Calculations on Zn on Hf's site near the interface of amorphous HfO2 on amorphous InGa3Zn2O8 (5.6 Å into the amorphous HfO2 from interface 2, at a site bonded to 7 O) with TASK (remark: one site in one model; shallow levels aren't counted; includes a wider rearrangement of the stack) yield an equilibrium charge state for E_F = E_VBM of a-InGa₃Zn₂O₈ of 0.00 e and a charge state of lowest formation energy at the conduction band minimum of amorphous InGa₃Zn₂O₈ of -2 e.